First-principles data

Sc2GeTe in R-3m / G₀W₀@HSE06 with spin-orbit coupling / E_inv (G0W0, negative for inverted bands): 0.53 eV / energy margin of the class assignment at the G0W0 level: 0.53 eV
V2P3O10 in P2_1/m / r2SCANh / formation energy per atom: -2.54 eV per atom
tolovkite (IrSbS) in P213, (100) surface / r2SCAN+rVV10 / ionization potential: 5.15 eV
epsilon-TiO / r2SCAN meta-GGA / ρ_ph(300 K) along the most conductive axis: 23.90 micro-ohm cm
Li2VF4 in Imma, temperature: 300 / Boltzmann equation in the hybrid HSE06 / HSE06-BTE average phonon linewidth normalized by frequency at 300 K: 6.33 % / wave-like tunneling fraction of κ_L at 300 K from the Boltzmann transport equation with HSE06: 14.65 %
CdSe in P3_221, temperature: 600, bands: hse06, doping: 21 / Boltzmann transport at a constant relaxation time (r2SCAN's bands fitted to HSE06's, with spin-orbit coupling) / n-type PF_max (600 K, τ = 10 fs): 3.4 μW/(cm K²) / best-axis power factor S²σ at optimal electron doping at 600 K for a relaxation time of 10 fs: 3.6 μW/(cm K²) / n-type power factor anisotropy at 600 K (best-axis peak over worst-axis value at the same doping): 1.1 / CRTA Seebeck coefficient α at a p-type doping level of 10²¹ cm⁻³ and 600 K: 82 μV/K / conductivity effective mass m*_c at 600 K for a hole concentration of 10²¹ cm⁻³: 0.88 m0 / p-type Fermi surface complexity factor N_v*K* (10²¹ cm⁻³, 600 K): 2.1
NbCoGe in F-43m / TASK / calculated TASK lowest direct band gap minus fundamental band gap: 0.47 eV
BiSc6Se5 in C2/m / r2SCAN meta-GGA / formation energy per atom: -1.62 eV per atom
normal spinel CoGa2O4, temperature: 300 / HSE06 hybrid DFT / τ_4ph⁻¹/τ_tot⁻¹ for heat-carrying phonons at T = 300 K (HSE06, Boltzmann equation): 3.5 % / Λ_50 at 300 K (phonon BTE, HSE06): 172.4 nm
NiGaCrO4 in P4_122 / Boltzmann equation in r2SCAN+U / coherence fraction κ_C/κ_L at 300 K (r2SCAN+U, BTE): 0.99 % / mean phonon Γ/ω (r2SCAN+U, 300 K): 0.6 %
ordered Cd0.25Zn0.75Te in P-43m / HSE06 hybrid DFT / formation energy per atom: -0.60 eV per atom
Ti3Mo3B4 in Amm2, (102) surface plane / r2SCAN meta-GGA / surface energy σ: 3.31 J/m²
Rb2TiSi3O9 in P6_3/m / HSE06 hybrid DFT / calculated minimum direct band gap: 5.12 eV / calculated band gap including spin-orbit coupling: 5.12 eV / mass per unit volume: 3.57 g/cc / E_hull (compound itself excluded from the hull): -27 meV per atom
Bi2NiO6 in P4_2/mnm / Boltzmann equation in the hybrid HSE06 (remark: without scattering by spins) / ratio of κ_L along the most conductive direction to that along the least conductive at 300 K (Boltzmann transport, HSE06): 1.14 / lattice thermal conductivity along the least conductive direction at 300 K (BTE, HSE06): 12.12 W/(m K) / average lattice thermal conductivity at 300 K (HSE06): 12.68 W/(m K)
Cu3HfTe4 in P21/m, element: Te / r2SCAN, with a core hole / mean Te 3d5/2 core-level binding energy from core-hole calculations: 572.37 eV / largest Te 3d5/2 core-level shift between any two sites: 0.65 eV
Ti3Ni4Al2 in P-3m1 / DFT (PBEsol) / ρ_ph(300 K) along the most conductive axis: 113.51 micro-ohm cm / resistivity anisotropy ρ_max/ρ_min: 1.01 / Ziman resistivity ρ_e-ph at T = 77 K: 18.29 micro-ohm cm / phonon-limited TCR at 300 K: 0.364 % per K / Drude relaxation time at 300 K: 8.3 fs / ħω_p (PBEsol): 2.28 eV
PrSbTe in P4/nmm / DFT (PBEsol) / average volume per atom: 29.3 A^3/atom
LiSn2Te3 in P-3m1, (0001) surface plane / r2SCAN+rVV10 / surface energy σ: 0.39 J/m²
Y2Rh3In5 in Cmc2_1 / r2SCAN meta-GGA / mass per unit volume: 8.40 g/cc / E_hull (compound itself excluded from the hull): 29 meV per atom / cohesive energy per atom: 4.31 eV per atom / total density of states (TDOS) at E_F: 0.52 per eV per atom
As2SeS2 in R-3m, (10-17) surface plane / r2SCAN+rVV10 (remark: perhaps lowered by a distortion) / surface energy σ: 0.20 J/m²
Y3HfN4 in C2/m, (31-1) surface plane / r2SCAN meta-GGA / workfunction: 1.72 eV
AgGe3Te4 in Pm / r2SCAN meta-GGA / average volume per atom: 26.5 A^3/atom
Y4Cu2Cd3 in P2/m / r2SCAN meta-GGA / total magnetic moment per atom: 0.00 μB per atom
Sr2Cd15Sn2 in R-3m / r2SCAN meta-GGA / total magnetic moment per atom: 0.00 μB per atom
BaSb2B2O7 in R32, (0001) surface plane / r2SCAN meta-GGA (remark: may be polar) / surface energy σ: 1.56 J/m²
SnSe2 in Fdd2, (010) surface plane / r2SCAN meta-GGA / surface energy σ: 0.24 J/m²
Ti2In2N in P63/mmc / r2SCAN meta-GGA / average volume per atom: 16.5 A^3/atom
CrCoGe in P6_3/mmc / r2SCAN meta-GGA / formation energy per atom: -0.08 eV per atom
TiV2O7 in Pa-3 / DFT (PBEsol) / shear elastic modulus: 39 GPa / Young's modulus: 98 GPa
MgPd2Sb in Fm-3m / the Boltzmann equation for a metal (r2SCAN, scaled by Ziman's formula, with PBEsol's spin-orbit correction) / phonon-limited resistivity at 77 K from the Ziman formula (r2SCAN, including any spin-orbit correction): 7.22 micro-ohm cm
monoclinic Sr2ScSbO6, temperature: 300 / HSE06 hybrid DFT / lattice thermal conductivity along the c axis at 300 K (BTE, HSE06): 3.53 W/(m K)
Mg2ZnAs2 in P3m1 / Boltzmann equation in r2SCAN / coherence fraction κ_C/(κ_P + κ_C) at 300 K from r2SCAN BTE calculations: 11.95 % / ratio of largest to smallest principal lattice thermal conductivity at 300 K from the phonon Boltzmann equation at the r²SCAN level: 1.73 / lattice thermal conductivity along the least conductive direction at 300 K (BTE, r2SCAN): 1.20 W/(m K) / mean relative phonon linewidth at 300 K (BTE, r2SCAN): 4.11 % / avg. lattice thermal conductivity (LTC) at 300 K with the r2SCAN meta-GGA: 1.78 W/(m K)